Calculated properties

gaseous Ta(SH)⁺, quartet, cation of: (sulfanyl)tantalum
functional: ωB97X-D3(BJ)
Ta-S distance: 2.252 Å

gaseous TaS2⁺, singlet, cation of: tantalum disulfide
functional: ωB97X-D3(BJ)
Ta-S distance (center to ligand): 2.101 Å
S-Ta-S angle: 105 degrees